Computed values

1. WSnS4 (Imma): PET-OMAD-S (machine-learned potential) average volume per atom 22 Å^3/atom
2. platinum ditelluride (PtTe2) (P-3m1), neutral tellurium-on-platinum antisite defect, 27-atom cell, Te-rich: r2SCAN+D3(BJ) (remark: doubtful) defect formation energy 1.0 eV
3. BeCd2 (C2/c): r2SCAN meta-GGA (remark: doubtful: it includes the strain energy of another functional's geometry) mixing enthalpy (reference states: Be and Cd, both in space group P63/mmc) 260.8 meV/atom
4. B31 nickel monosilicide, (001) facet, 11.2 Å film: PW91 (remark: doubtful: it includes the strain energy of another functional's geometry) surface formation energy 1.8 J m⁻²